According to PBE, a neutral vacancy on the Hf sublattice (VHf) in monoclinic hafnium oxide [P21/c, no. 14] (periodic cell with 24 atoms) has a total magnetization of the cell of 4 Bohr magnetons and a largest on-site spin moment of 0.751 Bohr magnetons. At the B3LYP level, Sn substituting for P (next to 1 Al and 3 Ga) in Ga2AlP2As [P3m1] (25% Sn) (remark: doubtful) shows a total magnetization of the cell of 0.000 Bohr magnetons and a largest on-site spin moment of 0.000 Bohr magnetons. At the PBE level, Cl substituting for Se (site 2 of 2) in Cd5HgSe2Te4 [P3m1] (1 in 6) (remark: doubtful: the moment doesn't fit the electron count, so bands are partly filled on this k-mesh) shows a total magnetization of the cell of 0.546 Bohr magnetons and a largest on-site spin moment of 0.033 Bohr magnetons. At the PBEsol level, Ti incorporated on the In sublattice (TiIn) in CuInF4 [C2/m, no. 12] (sublattice concentration 1/5) (remark: doubtful) shows a total magnetization of the cell of 0.481 Bohr magnetons and a largest on-site spin moment of 0.407 Bohr magnetons. At the revTPSS level, a neutral Hf vacancy in TiHfO4 [Pmma] (24-atom cell) shows a total magnetization of the cell of 2 Bohr magnetons and a largest on-site spin moment of 0.385 Bohr magnetons. At the PBEsol level, neutral antisite Mg on the Ti sublattice (MgTi) (site 1 of 2) in MgNiTi2O6 [R3, no. 146] (periodic cell with 40 atoms) (remark: doubtful: the moment doesn't fit the electron count, so bands are partly filled on this k-mesh) shows a total magnetization of the cell of 4.944 Bohr magnetons and a largest on-site spin moment of 1.206 Bohr magnetons. At the PBEsol level, Cu incorporated on the Mg sublattice (CuMg) in orthorhombic magnesium silicon nitride [Pna21, no. 33] (sublattice concentration 1/8) shows a total magnetization of the cell of 0.999 Bohr magnetons and a largest on-site spin moment of 0.452 Bohr magnetons. According to LDA, a neutral vacancy on the Y sublattice (VY) in LaYAl2O6 [R32, no. 155] (periodic cell with 40 atoms) has a total magnetization of the cell of 2.952 Bohr magnetons and a largest on-site spin moment of 0.329 Bohr magnetons. At the LDA level, N incorporated on the O sublattice (NO) in low quartz (silica) (x_N = 5.56%) shows a total magnetization of the cell of 1 Bohr magnetons and a largest on-site spin moment of 0.862 Bohr magnetons. At the r2SCAN level, a neutral vacancy on the Cl sublattice (VCl) in rock-salt cesium chloride (periodic cell with 32 atoms) (remark: doubtful) shows a total magnetization of the cell of 1 Bohr magnetons. At the r2SCAN level, a neutral vacancy on the N sublattice (VN) (site 3 of 6) in InAl2N3 [P3m1, no. 156] (periodic cell with 48 atoms) (remark: doubtful) shows a total magnetization of the cell of 0.250 Bohr magnetons and a largest on-site spin moment of 0.011 Bohr magnetons. At the PBE level, Si incorporated on the P sublattice (SiP) in β-lithium phosphate [Pmn21, no. 31] (sublattice concentration 1/4) shows a total magnetization of the cell of 1 Bohr magnetons and a largest on-site spin moment of 0.186 Bohr magnetons. At the r2SCAN+D3(BJ) level, a neutral P vacancy in In3AlP3As [R3m] (32-atom cell) (remark: doubtful) shows a total magnetization of the cell of 0.927 Bohr magnetons. At the HSEsol level, Ge incorporated on the Al sublattice (GeAl) in InAlS3 [R32, no. 155] (sublattice concentration 1/6) (remark: doubtful) shows a total magnetization of the cell of 0.500 Bohr magnetons and a largest on-site spin moment of 0.107 Bohr magnetons. At the LDA level, Fe substituting for Mo in a sheet of MoS2 (25% Fe) shows a total magnetization of the cell of 2 Bohr magnetons and a largest on-site spin moment of 1.681 Bohr magnetons. According to vdW-DF-C09, Sn incorporated on the As sublattice (SnAs) in anti-K2NiF4-type Ca4As2O (x_Sn = 10%) (remark: doubtful: the moment doesn't fit the electron count, so bands are partly filled on this k-mesh) has a total magnetization of the cell of 0.778 Bohr magnetons and a largest on-site spin moment of 0.293 Bohr magnetons. At the PBEsol level, a neutral vacancy on the P sublattice (VP) in ordered AlP0.5Sb0.5 [P-4m2, no. 115] (periodic cell with 32 atoms) (remark: doubtful) shows a total magnetization of the cell of 0.191 Bohr magnetons and a largest on-site spin moment of 0.007 Bohr magnetons. According to PBE, a neutral vacancy on the Zn sublattice (VZn) in ZnO (zinc oxide) [F-43m, no. 216] (periodic cell with 32 atoms) (remark: doubtful: the moment doesn't fit the electron count, so bands are partly filled on this k-mesh) has a total magnetization of the cell of 1.535 Bohr magnetons and a largest on-site spin moment of 0.177 Bohr magnetons. According to PBE, a neutral vacancy on the Ga sublattice (VGa) in normal spinel magnesium gallate (periodic cell with 28 atoms) has a total magnetization of the cell of 2.999 Bohr magnetons and a largest on-site spin moment of 0.379 Bohr magnetons. According to r2SCAN, Hg substituting for Al in CuAlCl4 [P-42c] (1 in 4) has a total magnetization of the cell of 1 Bohr magnetons and a largest on-site spin moment of 0.193 Bohr magnetons. According to PBE+D3(BJ), P incorporated on the Se sublattice (PSe) (site 1 of 4) in ordered In0.75Ga0.25Se [P3m1, no. 156] (sublattice concentration 1/16) (remark: doubtful) has a total magnetization of the cell of 0.203 Bohr magnetons and a largest on-site spin moment of 0.021 Bohr magnetons. At the PBE0 level, Pt incorporated on the Ru sublattice (PtRu) in RuGe [Pm-3m, no. 221] (sublattice concentration 1/16) (remark: doubtful: the moment doesn't fit the electron count, so bands are partly filled on this k-mesh) shows a total magnetization of the cell of 0.750 Bohr magnetons and a largest on-site spin moment of 0.300 Bohr magnetons. According to LDA, Sb incorporated on the Si sublattice (SbSi) in Ba3SiO5 (tribarium silicate) [I4/mcm, no. 140] (sublattice concentration 1/4) has a total magnetization of the cell of 1 Bohr magnetons and a largest on-site spin moment of 0.212 Bohr magnetons. At the LAK level, Ga incorporated on the Si sublattice (GaSi) in spinel magnesium orthosilicate (x_Ga = 12.5%) shows a total magnetization of the cell of 1 Bohr magnetons and a largest on-site spin moment of 0.090 Bohr magnetons. At the PBE+D3 level, Hg substituting for Ga in GaAlO3 [R3c] (1 in 8) (remark: doubtful: a missing or small moment may come from starting with too little spin, or none) shows a total magnetization of the cell of 0.000 Bohr magnetons and a largest on-site spin moment of 0.000 Bohr magnetons. According to LDA, Ti substituting for Ga (site 3 of 3) in GaAlAs2 [P3m1] (1 in 9) (remark: doubtful) has a total magnetization of the cell of 1 Bohr magnetons. According to LDA, S incorporated on the Cl sublattice (SCl) in ordered TiNCl0.5Br0.5 [R3m, no. 160] (sublattice concentration 1/4) (remark: doubtful) has a total magnetization of the cell of 0.103 Bohr magnetons and a largest on-site spin moment of 0.036 Bohr magnetons. According to revPBE, In substituting for Ti in ZrTiO4 [I-4m2] (1 in 5) has a total magnetization of the cell of 1 Bohr magnetons and a largest on-site spin moment of 0.186 Bohr magnetons. At the PBEsol level, Pt incorporated on the Ni sublattice (PtNi) (next to 8 Al and 6 Ni) in CoNi3Al4 [P4/mmm, no. 123] (doped with 8.33% platinum and biaxially strained by +1.5% in the (001) plane) (remark: doubtful) shows a total magnetization of the cell of 1.158 Bohr magnetons. At the RPBE level, N substituting for O (site 3 of 5) in Li2H2SeO5 [P21] (5% N) shows a total magnetization of the cell of 1 Bohr magnetons and a largest on-site spin moment of 0.293 Bohr magnetons. At the PBE+D3 level, B incorporated on the Ge sublattice (BGe) in ordered Ge0.5Si0.5S2 [I-4, no. 82] (sublattice concentration 1/5) (remark: doubtful) shows a total magnetization of the cell of 1 Bohr magnetons. According to revPBE+D3(BJ), Cl incorporated on the O sublattice (ClO) in Na2MgC2O6 [R-3, no. 148] (sublattice concentration 1/24) has a total magnetization of the cell of 1 Bohr magnetons and a largest on-site spin moment of 0.171 Bohr magnetons.